When wurtzite-derived BeSiN₂ (010) (atoms: as cut) is calculated with G0W0 from r2SCAN, with the vacuum from r2SCAN, the quasiparticle ionisation energy (IE) from G_0W_0 is 7.84 eV and the G0W0 electron affinity is 0.42 eV.
When Bi₂O₂Se (001) in I4/mmm is calculated with band alignment in G0W0 (on r2SCAN's bands) (remark: about 1.2 eV less on a face of like energy), the quasiparticle ionisation energy (IE) from G_0W_0 is 6.24 eV, the G0W0 electron affinity is 4.99 eV and the hole barrier height Φh from CdTe (G0W0, most stable facet) is -0.05 eV. In the lab, Bi2O2Se (I4/mmm) shows an ionisation energy of 5.1 eV (n-type, valence band level).
We ran band alignment in G0W0 (on r2SCAN's bands) on TbBi₂O₄Br (100) in P4/mmm (remark: 4f levels left out) and found that its quasiparticle ionisation energy (IE) from G_0W_0 is 6.26 eV and its G0W0 electron affinity is 3.59 eV.
When the (101) surface of KAg2AsSe4 in I-42m (atoms: as cut) is calculated with band alignment in G0W0 (on r2SCAN's bands), the quasiparticle ionisation energy (IE) from G_0W_0 is 3.92 eV and the G0W0 electron affinity is 3.08 eV.